Calculated properties

thermal ALD of Co on Co(0001) from CoH(PF3)4, then O3, doses: 10 Pa for 2 s then 100 Pa for 10 s, with 5 s purges | a mean-field microkinetic model on optB88-vdW//rev-vdW-DF2 (worse than guessing on published processes) (remark: this model missed its lab check; unlimited, CVD-like growth from an endless supply of gas, with solid Co3O4 favoured) | net Co deposition per ALD cycle at 100 °C: 0.18 atoms/nm²
CpCo(CO)2/purge/Si2Cl6/purge/H2/purge cycle for thermal CoSi2 ALD on the Co/Si-terminated CoSi2(110) substrate, doses: 10 Pa for 2 s then 100 Pa for 10 s then 100 Pa for 10 s, with 5 s purges | a mean-field microkinetic model on optB88-vdW//rev-vdW-DF2 (worse than guessing on published processes) (remark: this model missed its lab check; the precursor already loosens a ligand as it lands; the model has no sink for the precursor's carbon, so any that stays limits growth; no growth of CoSi2, with solid C favoured; that may be false, as this functional puts deposition too far uphill; the amount may depend on the film's assumed reach; a gap in growth may be false, as a full layer can jam in the model) | net Co deposition per ALD cycle at 400 °C: 0.034 atoms/nm² | net Si deposition per ALD cycle at 400 °C: 0.024 atoms/nm²